Calculated properties

Formula	Space group	Case	Functional	r2SCAN-BTE phonon thermal conductivity at 300 K, maximised over all directions [W m⁻¹ K⁻¹]	Average lattice thermal conductivity κL at 300 K without isotope scattering (Boltzmann transport equation, r2SCAN) [W m⁻¹ K⁻¹]	Proportion of heat-carrying phonon scattering due to four-phonon interactions in an r2SCAN BTE calculation at 300 K [%]	Λ50 at 300 K (phonon BTE, r2SCAN) [nm]	r2SCAN phonon thermal conductivity in the a direction at 300 K from Boltzmann transport theory [W m⁻¹ K⁻¹]	κph(300 K) parallel to b from the Peierls–Boltzmann equation at the r²SCAN level [W m⁻¹ K⁻¹]
orthorhombic TiTlRbO₃	Pnma, no. 62	temperature: 300	r²SCAN+rVV10	1.63	1.01	25.0	1.9	0.67	1.63
orthorhombic Al₂ZnGeN₄	Pmn2₁, no. 31	temperature: 300	DFT-r2SCAN	75.56	76.02	2.8	593.3	74.37	63.60